- YPd2Ge2(100) (space group I4/mmm), 6.3 Å film: r²SCAN+SOC work function 4.25 eV